YIr2GaSi (space group P4/nmm) was studied in DFT-r2SCAN, where its density of states within about 0.4 eV of the Fermi level equals 0.486 states/eV per atom.